{"compound": "MoCl3", "space_group": "P-31c, No. 163", "method": "r2SCAN+U+rVV10", "energy of formation [eV per atom]": -1.3, "measured": "MoCl3 (phase not stated): formation enthalpy -94 kcal/mol, or -1.02 eV/atom"}
{"compound": "Sc2MoO6", "space_group": "P42/mnm", "method": "r2SCAN meta-GGA", "energy of formation [eV per atom]": -3.1}
{"compound": "Ge2SiS6", "space_group": "Ibam", "method": "r2SCAN meta-GGA", "energy of formation [eV per atom]": -0.5}
{"compound": "K2SiAs2", "space_group": "Ibam", "method": "r2SCAN+rVV10", "energy of formation [eV per atom]": -0.6}
{"compound": "Na2RbBO3", "space_group": "Pmmn, No. 59", "method": "r2SCAN meta-GGA", "energy of formation [eV per atom]": -2.1}
{"compound": "YbMoO4Cl", "space_group": "P-1", "method": "r2SCAN meta-GGA", "energy of formation [eV per atom]": -2.6}
{"compound": "Ca3W2N6", "space_group": "I4/mmm", "method": "r2SCAN meta-GGA", "energy of formation [eV per atom]": -1.1}
{"compound": "Mn3Co2O8", "space_group": "Pmn21, No. 31", "method": "r2SCAN+U", "energy of formation [eV per atom]": -1.7}
{"compound": "Ge2As2Se5", "space_group": "P-3m1, No. 164", "method": "r2SCAN+rVV10", "energy of formation [eV per atom]": -0.1}
{"compound": "Ba4SiP4", "space_group": "P-43n, No. 218", "method": "r2SCAN+rVV10", "energy of formation [eV per atom]": -1.2}
{"compound": "Na6O(SO4)2", "space_group": "Fm-3m", "method": "r2SCAN meta-GGA", "energy of formation [eV per atom]": -1.9}
{"compound": "Ga2Te3", "space_group": "I41md", "method": "r2SCAN+rVV10", "energy of formation [eV per atom]": -0.3, "measured": "Ga2Te3 (α, F-43m): formation enthalpy -239 kJ/mol"}
{"compound": "ThPSe", "space_group": "P4/nmm", "method": "r2SCAN meta-GGA", "energy of formation [eV per atom]": -1.6}
{"compound": "Sn2Bi2Te5", "space_group": "P-3m1, No. 164", "method": "r2SCAN+rVV10", "energy of formation [eV per atom]": -0.3}
{"compound": "MAX-phase Ti2GeC", "method": "r2SCAN meta-GGA", "energy of formation [eV per atom]": -0.9}
{"compound": "K2Mn3V2O10H2", "space_group": "C2/m, No. 12", "method": "r2SCAN+U", "energy of formation [eV per atom]": -2.1}